{"compound": "Y2PdGa7", "space_group": "P4mm", "system": "neutral Ga interstitial (Ga_i), 30-atom host supercell, chemical potentials taken from the elemental phases", "method": "PBEsol", "formation energy [eV]": 2.1}
{"compound": "ordered CdS0.25Se0.5Te0.25", "space_group": "Pma2", "system": "neutral antisite Te on the Se sublattice (TeSe) (site 1 of 2), 32-atom host supercell, chemical potentials taken from the elemental phases", "method": "HSE06", "formation energy [eV]": 0.5}
{"compound": "Y5Ag2In", "space_group": "I4/mcm", "system": "neutral O interstitial defect (O_i), 32-atom host supercell, chemical potentials taken from the elemental phases", "method": "BEEF-vdW", "remark": "doubtful: it includes the strain energy of another functional's geometry", "formation energy [eV]": -6.2}
{"compound": "NbMoS2Se2", "space_group": "P-6m2", "system": "neutral antisite S on the Mo sublattice (SMo), 24-atom host supercell, chemical potentials taken from the elemental phases", "method": "rev-vdW-DF2", "formation energy [eV]": 4.3}
{"compound": "GaAl5P3As3", "space_group": "Pm", "system": "neutral H interstitial defect (H_i), 24-atom host supercell, chemical potentials taken from the elemental phases", "method": "HSE06", "remark": "doubtful: it includes the strain energy of another functional's geometry", "formation energy [eV]": 2.0}
{"compound": "La8SnSb3Te4", "space_group": "R-3m", "system": "neutral Te vacancy (site 1 of 2), 32-atom cell, from the pure elements", "method": "r²SCAN+D3(BJ)-ATM", "formation energy [eV]": 4.7}
{"compound": "ordered GaP0.25As0.75", "space_group": "P-4m2", "system": "neutral vacant P site (VP), 32-atom host supercell, chemical potentials taken from the elemental phases", "method": "r²SCAN", "formation energy [eV]": 3.6}
{"compound": "CaPb4S5", "space_group": "I4/m", "system": "neutral Pb vacancy, 30-atom cell, from the pure elements", "method": "r²SCAN", "formation energy [eV]": 2.8}
{"compound": "MgCdZn2O4", "space_group": "I-42m", "system": "neutral Zn-on-Cd antisite, 32-atom cell, from the pure elements", "method": "LAK", "remark": "doubtful: it includes the strain energy of another functional's geometry", "formation energy [eV]": -1.0}
{"compound": "Pd6AuCu2Sn3", "space_group": "Pmmm", "system": "neutral vacant Cu site (VCu), 24-atom host supercell, chemical potentials taken from the elemental phases", "method": "r²SCAN", "formation energy [eV]": 0.3}
{"compound": "MnCoAl12", "space_group": "Amm2", "system": "neutral Al vacancy (next to 9 Al and 2 Mn), 28-atom cell, from the pure elements", "method": "r²SCAN+rVV10", "remark": "doubtful: it includes the strain energy of another functional's geometry", "formation energy [eV]": 1.7}
{"compound": "NaSrLaF6", "space_group": "P3", "system": "neutral vacant F site (VF) (next to 8 F, 2 La, 1 Na and 1 Sr), 27-atom host supercell, chemical potentials taken from the elemental phases", "method": "HSE06", "remark": "doubtful: it includes the strain energy of another functional's geometry", "formation energy [eV]": 6.7}
{"compound": "Fr2NbSeBr5", "space_group": "I4mm", "system": "neutral vacant Fr site (VFr), 36-atom host supercell, chemical potentials taken from the elemental phases", "method": "r²SCAN+SOC", "remark": "doubtful: it includes the strain energy of another functional's geometry", "formation energy [eV]": 5.0}
{"compound": "RbSiH3", "space_group": "P21/m", "system": "neutral H vacancy (site 2 of 2), 30-atom cell, from the pure elements", "method": "PBEsol", "formation energy [eV]": 1.0}
{"compound": "Ti3Cr2Si3", "space_group": "P63/mcm", "system": "neutral vacant Si site (VSi), 32-atom host supercell, chemical potentials taken from the elemental phases", "method": "mBEEF", "remark": "doubtful: it includes the strain energy of another functional's geometry", "formation energy [eV]": 3.4}
{"compound": "CaLaZn", "space_group": "I4mm", "system": "neutral antisite La on the Ca sublattice (LaCa), 27-atom host supercell, chemical potentials taken from the elemental phases", "method": "r²SCAN", "formation energy [eV]": -0.1}
{"compound": "NaLi2BiBr6", "space_group": "R3", "system": "neutral vacant Li site (VLi) (site 2 of 2), 40-atom host supercell, chemical potentials taken from the elemental phases", "method": "vdW-DF3-opt1", "remark": "doubtful: it includes the strain energy of another functional's geometry", "formation energy [eV]": 4.0}
{"compound": "MgSc2Sn2", "space_group": "P4/mbm", "system": "neutral antisite Sc on the Sn sublattice (ScSn), 30-atom host supercell, chemical potentials taken from the elemental phases", "method": "PBEsol", "formation energy [eV]": 2.3}
{"compound": "Ru4Rh3", "space_group": "P63/m", "system": "neutral antisite Rh on the Ru sublattice (RhRu) (next to 5 Rh and 7 Ru), Ru-rich limit, 28-atom supercell", "method": "r²SCAN+SOC", "remark": "doubtful: it includes the strain energy of another functional's geometry", "formation energy [eV]": 0.1}
{"compound": "ordered Hf0.5Zr0.5Se1.5Te0.5", "space_group": "C2/m", "system": "neutral antisite Hf on the Zr sublattice (HfZr) (next to 6 Se), 36-atom host supercell, chemical potentials taken from the elemental phases", "method": "HSE06+D3(BJ)", "remark": "doubtful: it includes the strain energy of another functional's geometry", "formation energy [eV]": 0.1}
{"compound": "NbTi3O8", "space_group": "Pmm2", "system": "neutral vacant Ti site (VTi) (site 3 of 3), 24-atom host supercell, chemical potentials taken from the elemental phases", "method": "r²SCAN+SOC", "remark": "doubtful: it includes the strain energy of another functional's geometry", "formation energy [eV]": 10.9}
{"compound": "CuCr5Se8", "space_group": "I-4m2", "system": "neutral Se vacancy (next to 3 Cr and 1 Cu), 28-atom cell, from the pure elements", "method": "r²SCAN+rVV10", "remark": "doubtful: it includes the strain energy of another functional's geometry", "formation energy [eV]": 2.6}
{"compound": "double perovskite Sr2CoNbO6", "space_group": "Fm-3m", "system": "neutral vacant Sr site (VSr), 40-atom host supercell, chemical potentials taken from the elemental phases", "method": "r²SCAN", "remark": "doubtful: the cells may be in different spin or electronic states, so their differences needn't come from the stated change", "formation energy [eV]": 11.0}
{"compound": "Pb3SnS2Se2", "space_group": "Pmm2", "system": "neutral vacant Pb site (VPb) (site 2 of 3), 32-atom host supercell, chemical potentials taken from the elemental phases", "method": "MACE-MPA-0 (machine-learned potential)", "formation energy [eV]": 1.3}